Calculated properties

At the ωB97M-V//r²SCAN+rVV10 level, the etch step (*O)SiF3 + HF(g) → *OH + SiF4(g) (HF breaking the last Si-O back bond; once the site has reacted with 2 HF) on a-SiO2 surface, OH coverage 4.1 nm⁻² (initial Si site coordination: 3 F at 1.57/1.57/1.57 Å + 1 O at 1.59 Å, A_cell = 1.45 nm²) (remark: not checked against measurements; a better way to the gas may need less; one patch of a glass that a learned potential made; one site of one small amorphous model; the surface is metastable, as it has a lower form) shows an E_des of the gaseous product of 0.38 eV.
At the r²SCAN+rVV10 level, the reaction H* + H* → H2(g) (recombinative desorption) at an adatom and the nearest rest atom (Ge-H and Ge-H) on otherwise clean Si(111)-2×2 with adatoms (1.54 nm² cell) (remark: not checked against measurements; includes a rearrangement after desorption) shows a product desorption energy of -0.29 eV.